First-principles data

a learned potential (on structures that it relaxed and DFT didn't) predicts that chalcopyrite silver selenogallate (ion: Ag, by: vacancy, directions: 1) has an Ag vacancy migration barrier from a machine-learned potential of 0.51 eV.